First-principles data

Calculations on the Zn_Ga–Zr_Ga pair in beta-Ga2O3 (C2/m, monoclinic) (charge +1, spin 1/2, on the Ga site with 4 O at a mean 1.84 Å and the Ga site with 6 O at a mean 2.00 Å, about C1 symmetry, nucleus: Ga with 6 O at 1.92 to 2.06 Å, 2.02 Å from the atom with the most spin) with hybrid DFT (HSE06) (remark: the isotropic part lacks core polarization) yield a smallest-magnitude principal value of the ⁶⁹Ga hyperfine tensor of -48.1 MHz, a ⁶⁹Ga principal hyperfine coupling constant (second largest in magnitude) of -48.2 MHz and a ⁶⁹Ga principal hyperfine coupling constant (largest in magnitude) of -48.6 MHz.